According to SevenNet-l3i5 (machine-learned potential), Sc₂Mn₂Ni₃Ru [Fmmm] (remark: without LO-TO splitting) has a maximum zone-center phonon frequency (no LO-TO splitting) of 304 cm-1.
At the HSE06 hybrid DFT level, Ti2TaBi [P4/mmm] shows a near-Fermi-level density of states (DOS, window half-width ≈ 0.2 eV) of 0.565 states/eV per atom and an average Fermi velocity of 4.674 10⁵ m/s.
At the r2SCAN meta-GGA level, LiNa₂SbSeS₃ [Cm] shows a static dielectric constant κ of 14.0.
At the DFT (PBEsol) level, Li₂TlAlSe₂S₂ [C2] (remark: without LO-TO splitting) shows a maximum zone-center phonon frequency (no LO-TO splitting) of 445 cm-1.
At the DFT (PBEsol) level, Na2ZnSnSeTe3 [Cm] (remark: without LO-TO splitting) shows a maximum zone-center phonon frequency (no LO-TO splitting) of 214 cm-1.
At the AM05 level, CaCoS₂O₈ [C2/m] (remark: doubtful: it includes the strain energy of another functional's geometry) shows a formation enthalpy of -1.63 eV/atom.
According to SevenNet-l3i5+D3(BJ) (machine-learned potential), LuNbS₄ [C2/c] has a G_Hill of 28.99 GPa, a VRH-averaged elastic modulus E of 77.01 GPa, an ω_max(Γ) of the simulation cell of 428.1 cm-1, a ν_VRH of 0.328, a longitudinal sound velocity vl (polycrystalline) of 4.588 km/s and a transverse acoustic velocity vT in polycrystalline form of 2.320 km/s.
According to DFT (PBEsol), L12 ZrRh₃ [Pm-3m] (under biaxial strain of +3.6% in the (111) plane) has a softest optical mode frequency at q = 0 (negative if unstable) of 112.1 cm-1.